Calculated properties

| crystal | symmetry | case | functional | mean atomic volume [Å3/atom] |
|---|---|---|---|---|
| Tl2Ti2O7 | #62 | - | DFT-r2SCAN | 11.9 |
| TiWO5 | #129 | - | DFT-HSE06 | 13.9 |
| HfGe | #63 | - | DFT-r2SCAN | 18.1 |
| rhodium vanadate | #9 | spin polarisation off | r2SCAN+U | 10.3 |